Simulation summary

We ran hybrid DFT (HSE06) on Ru substituting for Pt (site 3 of 4) in Pd3Pt4Si8Ti (Pm) (site fraction 1/8) and found that its substitution energy E_sub is -0.11 eV.
When Sb substituting for S (site 3 of 4) in Pb4S4Se3Sn3 (Cm) (site fraction 1/12) is calculated with DFT (LDA) (remark: doubtful: it includes the strain energy of another functional's geometry), the substitution energy E_sub is 1.88 eV.
When Hg substituting for In (site 1 of 4) in Al2GaIn4N7 (Cm) (site fraction 1/8) is calculated with r²SCAN+rVV10 (remark: doubtful: it includes the strain energy of another functional's geometry), the substitution energy E_sub is 3.63 eV.
When Pb substituting for In in CsCl-type InRh (Pm-3m) (site fraction 1/16) is calculated with DFT (r2SCAN), the substitution energy E_sub is 1.56 eV.
When Sb substituting for As in Rh2Ni2AsP (P4mm) (1 in 4) is calculated with MS1 (remark: doubtful: it includes the strain energy of another functional's geometry), the substitution energy E_sub is 0.71 eV.
When Zn substituting for Ag in AgAu6 (P4/mmm) (site fraction 1/4) is calculated with DFT (LDA) (remark: doubtful: it includes the strain energy of another functional's geometry), the substitution energy E_sub is -0.43 eV.
We ran SevenNet-l3i5 (machine-learned potential) on Nb substituting for Mo (15-fold site) in B3Mo3Ni (Cmcm) (site fraction 1/18) and found that its substitution energy E_sub is -0.45 eV.
We ran SevenNet-l3i5 (machine-learned potential) on K substituting for Sr in Al4NiPt3Sr2 (C222) (site fraction 1/6) and found that its substitution energy E_sub is 1.63 eV.
We ran hybrid DFT (HSE06) on Ga substituting for Ni in Al2CuNiPt2Ti2 (P-4m2) (site fraction 1/4) and found that its substitution energy E_sub is 0.55 eV.
We ran DFT (LDA) on Al substituting for Zn in Mg3Pt3Zn2 (P6_3/mcm) (site fraction 1/8) (remark: doubtful: it includes the strain energy of another functional's geometry) and found that its substitution energy E_sub is -0.82 eV.
We ran DFT-PBEsol on Na substituting for Li in LiInP2O7 (P21) (1 in 6) (remark: doubtful: the cell isn't fully relaxed) and found that its substitution energy E_sub is 0.33 eV.
We ran SevenNet-l3i5 (machine-learned potential) on As substituting for P in BaCu2P4 (Fddd) (site fraction 1/24) and found that its substitution energy E_sub is 0.24 eV.
When Cd substituting for In in InAl4P5 (I-4m2) (1 in 5) is calculated with DFT (r2SCAN), the substitution energy E_sub is 1.35 eV.
We ran MACE-MPA-0 (machine-learned potential) on P substituting for S (site 4 of 6) in cadmium sulfide (Cm) (site fraction 1/24) and found that its substitution energy E_sub is 1.36 eV.
We ran DFT (r2SCAN) on Sb substituting for Zn (site 1 of 2) in CdZn3S4 (P-4m2) (1 in 12) and found that its substitution energy E_sub is 3.87 eV.
We ran DFT (LDA) on Sb substituting for Cd (site 5 of 5) in Cd5S8Te2Zn5 (P1) (site fraction 1/10) (remark: doubtful: it includes the strain energy of another functional's geometry) and found that its substitution energy E_sub is 2.51 eV.
We ran DFT-PBEsol on Sb substituting for Pb (8-fold site) in antiferroelectric lead zirconate (site fraction 1/8) and found that its substitution energy E_sub is 1.81 eV.
We ran PET-MAD-S 1.6 (machine-learned potential) on Zn substituting for Ga (site 1 of 3) in Al4Ga3N7 (Cm) (site fraction 1/6) and found that its substitution energy E_sub is 2.21 eV.
When B substituting for Zn in LiNbO3-type ZnSnO3 (R3c) (1 in 8) is calculated with DFT (LDA) (remark: doubtful: it includes the strain energy of another functional's geometry), the substitution energy E_sub is 0.01 eV.
When Hg substituting for Ag (site 2 of 2) in Ag2BaS3SeSn (P1) (site fraction 1/8) is calculated with r²SCAN+rVV10 (remark: doubtful: it includes the strain energy of another functional's geometry), the substitution energy E_sub is 0.88 eV.
When As substituting for Se (site 1 of 3) in Rb2Sb2SSe3 (P1) (1 in 12) is calculated with DFT (LDA) (remark: doubtful: it includes the strain energy of another functional's geometry), the substitution energy E_sub is 1.81 eV.
We ran SevenNet-0 (machine-learned potential) on Hf substituting for Y in YAG (YAG) (site fraction 1/12) and found that its substitution energy E_sub is 0.72 eV.
We ran hybrid DFT (HSE06) on Cu substituting for Ti in Ti2C (I41/amd) (1 in 16) (remark: doubtful: it includes the strain energy of another functional's geometry) and found that its substitution energy E_sub is 3.22 eV.
We ran DFT (r2SCAN) on Li substituting for Si (next to 8 Mo and 2 Si) in pentamolybdenum trisilicide (C2/c) (site fraction 1/12) and found that its substitution energy E_sub is 1.69 eV.
When Sn substituting for C (site 1 of 6) in C6Nb2Si3W (P3m1) (site fraction 1/24) is calculated with PET-OMAD-S (machine-learned potential), the substitution energy E_sub is 5.36 eV.
When In substituting for Zn in AuZnZr2 (I4/mmm) (site fraction 1/8) is calculated with DFT (r2SCAN), the substitution energy E_sub is -0.29 eV.
When Y substituting for La in LaN4Ta2 (Cmcm) (site fraction 1/6) is calculated with DFT (r2SCAN), the substitution energy E_sub is -0.49 eV.
We ran PET-OMat-S (machine-learned potential) on In substituting for Cd (site 2 of 4) in Cd4Zn2S3Te3 (P3m1) (1 in 12) and found that its substitution energy E_sub is 0.66 eV.
We ran hybrid DFT (HSE06) on Zr substituting for Y in YCu4 (Fmmm) (1 in 6) and found that its substitution energy E_sub is 0.58 eV.
We ran hybrid DFT (HSE06) on Pb substituting for Tl in Br6Tl2Zr (C2/m) (site fraction 1/8) (remark: doubtful: it includes the strain energy of another functional's geometry) and found that its substitution energy E_sub is 1.50 eV.
We ran hybrid DFT (HSE06) on Ge substituting for Sb in Al3InP2Sb2 (Cmm2) (site fraction 1/8) (remark: doubtful: it includes the strain energy of another functional's geometry) and found that its substitution energy E_sub is 1.09 eV.
When As substituting for Zn in copper zinc silicon selenide (Pmn2_1) (site fraction 1/4) is calculated with r²SCAN+rVV10, the substitution energy E_sub is 2.97 eV.